Q: What does optB88-vdW give for Mo3ReS8 [P-6m2]?
A: The density of states N(E) averaged over approximately EF ± 0.4 eV is 0.281 states/eV per atom.

Task: estimate the DFT (PBEsol) result for Nb₃WSi₈ [Immm] (lattice fixed to that of Mo₃WSi₈).
Answer: density of states N(E) averaged over approximately EF ± 0.4 eV 0.276 states/eV per atom